First-principles data

half-Heusler MgCuBi, neutral magnesium vacancy (V_Mg), supercell of 24 atoms; PBE; density of states within about 0.4 eV of the Fermi level 0.221 states/eV per atom
PtPd3Ni2Si3 (Amm2), neutral nickel vacancy (V_Ni), supercell of 36 atoms; r²SCAN; density of states within about 0.4 eV of the Fermi level 0.233 states/eV per atom
Mo2TaNbO8 (Cmm2); r²SCAN; density of states within about 0.4 eV of the Fermi level 0.375 states/eV per atom
HfZrTiN3 (P3m1), vanadium substitutional on hafnium, substituted fraction x = 1/4; PBEsol; density of states within about 0.4 eV of the Fermi level 0.376 states/eV per atom; spin polarisation near the Fermi level 5.43 %; net spin moment of the cell 1.085 μB; largest spin moment on one atom 0.967 μB